{"compound": "trigonal ordered Ga0.5Al0.5P0.75As0.25", "space_group": "#156", "system": "neutral Al vacancy (V_Al) (next to 4 P), pure-element reservoirs, 32-atom supercell", "method": "PBEsol+D3", "remark": "doubtful: it includes the strain energy of another functional's geometry", "ΔEf [eV]": 4.82}
{"compound": "tetragonal Al2Ga3ScN6", "space_group": "#115", "system": "neutral Ga-on-Al antisite (Ga_Al), 48 atoms per supercell", "method": "r²SCAN", "mean outward NN displacement Δr around the defect [Å]": 0.049, "maximum displacement of a host atom from its unrelaxed position [Å]": 0.050}